{"formula": "the reaction RuOF4(g) + 1/2 CH3CH(CH3)OH(g) → Ru(s) + 3/2 CF2O(g) + 3/2 H2(g) + HF(g)", "xc": "ωB97M-V with measured sublimation enthalpies", "remark": "this method missed its lab check", "reaction enthalpy at 298 K [eV]": -3.71}
{"formula": "reaction Mo(N(CH3)2)4(g) + 20/3 O3(g) → Mo(s) + 8 CO2(g) + 12 H2(g) + 4 NO(g)", "xc": "ωB97M(2) with measured sublimation enthalpies", "remark": "the same calculation in ωB97M-V missed its lab check", "reaction enthalpy at 298 K [eV]": -41.43}
{"formula": "Ir deposition reaction IrH(PF3)4 (g) + 9/2 O3 (g) → Ir (s) + 4 POF3 (g) + 9/2 O2 (g) + 1/2 H2O (g)", "xc": "CCSD(T) with measured sublimation enthalpies", "reaction enthalpy at 298 K [eV]": -17.90}
{"formula": "reaction RhH(PF3)4(g) → Rh(s) + 4 PF3(g) + 1/2 H2(g)", "xc": "CCSD(T) with measured sublimation enthalpies", "reaction enthalpy at 298 K [eV]": 1.89}
{"formula": "reaction Co(iPr-amd)2(g) + Si2H6(g) → CoSi2(s) + 2 CH3CCH(g) + 4 CH3CN(g) + C2H4(g) + 8 H2(g)", "case": "iPr-amd: N,N'-diisopropylacetamidinate", "xc": "ωB97M-V with measured sublimation enthalpies and rev-vdW-DF2's formation energy of the solid", "remark": "this method missed its lab check", "reaction enthalpy at 298 K [eV]": 7.30}